DFT results

BaBi3Fe3TiO12 in No. 146 | Boltzmann equation in r2SCAN+U | wave-like tunneling fraction of the lattice thermal conductivity at 300 K from the Boltzmann transport equation with r2SCAN+U 32.49 % | r2SCAN+U BTE mode-averaged phonon linewidth normalized by frequency at 300 K 4.78 %
Cu2ZnSnTe2Se2 (12-1) surface in No. 5 | r2SCAN+rVV10 | specific surface energy 0.53 J m-2
Hf2Zr2N3 in C2/m | r2SCAN, from the optical spectrum | intraband plasma frequency 4.14 eV
ScIn2S4 in No. 12 | r2SCAN | E_form -1.19 eV atom⁻¹
Ge2TeS2 in No. 9 | r2SCAN+rVV10 | theoretical bandgap energy 1.44 eV
gurimite (barium orthovanadate) | r2SCAN+rVV10 | lattice contribution to the thermal conductivity along a at 300 K (Boltzmann transport, r2SCAN functional) 1.15 W/m-K | BTE-calculated b-direction phonon thermal conductivity κph at 300 K in r2SCAN 1.15 W/m-K | κL,c(300 K) from DFT (r2SCAN) + phonon BTE 1.23 W/m-K | κ-weighted median phonon MFP (r2SCAN, BTE, 300 K) 3.5 nm | isotopically pure average lattice thermal conductivity at 300 K (r2SCAN, BTE) 1.18 W/m-K | four-phonon (4ph) share of scattering among the phonons responsible for heat transport at 300 K from the Peierls–Boltzmann equation in r2SCAN 39.8 %
La2SnO2 in No. 139 | r2SCAN+rVV10, for the best-conducting or the mean polarisation | ħω_p of the lowest plasmon (most conductive polarisation or polarisation average) 2.02 eV
Sc2AsSe in No. 194 | r2SCAN | color coordinate difference a* − b* -1.3
InNbS2 (0001) surface in No. 187 | r2SCAN | specific surface energy 0.10 J m-2
Ho2Be2GeO7 in P-421m | r2SCAN+rVV10 | atomic volume 10.7 Å^3/atom
TiAsTe in No. 71 | r2SCAN+D4 | ρ 6.91 g/cm^3 | E_hull (compound itself excluded from the hull) -7 meV per atom | DOS at EF 0.11 per eV per atom
clinopyroxene CaZnGe2O6 in No. 15 | r2SCAN with independent particles and HSE06's gap, where absorption reaches 1 per μm (remark: by direct transitions alone, 0.49 eV above the indirect gap) | optical absorption edge taken at α = 1 μm⁻¹ 5.04 eV
kesterite Ag2ZnSnTe4 (114) surface | r2SCAN+rVV10 (remark: perhaps lowered by a distortion) | specific surface energy 0.45 J m-2
Na2Pd6B in Fm-3m | r2SCAN | atomic volume 15.1 Å^3/atom
bismuth oxysulphide (Bi2O2S) in No. 58 | AMSET without the carriers' screening of phonons (r2SCAN's bands fitted to HSE06's, with spin-orbit coupling) | Fröhlich scattering fraction for electrons in the impurity-free crystal at 600 K 99 % | AMSET peak σS² along the most favourable axis divided by σS² along the least favourable axis at equal n-type doping and 600 K 3.0 | peak n-type thermoelectric power factor S²σ at 600 K along the most favorable axis, from AMSET 3.6 μW/(cm K²) | electron conductivity σn at 600 K (10¹⁹ electrons/cm³, AMSET) 60 S/cm | electron mobility at n = 10¹⁹ cm⁻³ and 600 K (AMSET) 37 cm² V⁻¹ s⁻¹
Fe5Sn in No. 164 | r2SCAN+rVV10, from the optical spectrum | intraband plasma frequency 5.43 eV